Computed values

Q: What does r²SCAN+rVV10 give for C3H7N5O6 [P-1, triclinic]?
A: The shortest H–O distance is 0.97 Å, the shortest H–N distance is 1.01 Å, the shortest C–O distance is 1.22 Å, the shortest O–N distance is 1.24 Å and the shortest C–N distance is 1.30 Å.

Q: What does r2SCAN meta-GGA give for BaPd2GaSn [P4/nmm, tetragonal]?
A: The shortest Pd–Ga distance is 2.59 Å, the shortest Pd–Sn distance is 2.76 Å and the shortest Ba–Pd distance is 3.40 Å.

Task: estimate the r2SCAN meta-GGA result for Y2WO3(SeO3)3 [P-1, triclinic].
Answer: shortest Se–O distance 1.67 Å, shortest W–O distance 1.76 Å and shortest Y–O distance 2.27 Å

Q: What does r²SCAN+U give for CaCoRuO6 [P312, trigonal]?
A: The shortest Co–O distance is 1.86 Å, the shortest Ru–O distance is 1.88 Å and the shortest Ca–O distance is 2.38 Å.